DFT results

InGa3AsPSb2 (I212121); r2SCAN; energy of mixing from InGa3P2Sb2 and InGa3As2Sb2 in the P-4m2 structure -0.063 meV/atom
AgCu4 (C2/m); HSE06 (remark: doubtful: it includes the strain energy of another functional's geometry); formation energy 0.07 eV per atom
α-molybdic oxide, substitutional Au on the Mo site (Au_Mo), 25% Au substitution; r2SCAN (remark: doubtful: the moment doesn't fit the electron count, so bands are partly filled on this k-mesh); net spin moment of the cell 1.366 μB; largest spin moment on one atom 0.753 μB
H4CoO2Br2 (C2/m), neutral Co-on-Br antisite (Co_Br), 27 atoms/cell; PBEsol; net spin moment of the cell 9 μB; largest spin moment on one atom 2.397 μB
orthorhombic YbCoO3(001) surface, 10.0 Å thick; HSE06 (remark: 4f levels left out); theoretical band gap 2.91 eV
Hf6Ir5Rh (P-1); PBEsol+DMFT; largest lasting moment of a d shell in the paramagnet 0.050 μB; largest instantaneous moment of a d shell 1.211 μB
SrPdSi3 (I4mm), substitutional Ge on the Si site (Ge_Si) (5-fold site), substitution level 1/27; r2SCAN+SOC; density of states within about 0.4 eV of the Fermi level 0.312 states/eV per atom
CoPd2Al3 (P4/mmm); PET-OMat-S (machine-learned potential) (remark: without LO-TO splitting); highest zone-center phonon frequency 356 cm⁻¹
low-temperature orthorhombic lanthanum cuprate; HSE06; theoretical band gap 0.00 eV
NbVGe2Sb2 (P4mm), neutral V-on-Nb antisite, 24-atom cell; LDA; density of states within about 0.4 eV of the Fermi level 0.402 states/eV per atom
W2SSe3 (Imm2); r2SCAN+rVV10; theoretical widest gap near the Fermi level 1.122 eV; theoretical gap between filled and empty levels 1.122 eV
Bi3SbSe6(010) surface (P2_1/m), 8.2 Å thick; N12; ionization potential 4.93 eV
LaCo2Zn5(010) surface (Immm), 7.2 Å thick; r2SCAN (remark: doubtful); density of states within about 0.2 eV of the Fermi level 0.571 states/eV per atom
MnAl (Pm-3m); PBEsol+DMFT; largest lasting moment of a d shell in the paramagnet 2.497 μB; largest instantaneous moment of a d shell 2.921 μB
Sn2Ge3Se4Te(010) surface (Cm), 6.1 Å thick; PET-MAD-S 1.6 (machine-learned potential); surface energy 0.39 J/m²
Sn2PtS6 (C2/m), freestanding sheet, 1-layer slab; r2SCAN+rVV10 (remark: doubtful: it includes the strain energy of another functional's geometry); formation energy -0.52 eV per atom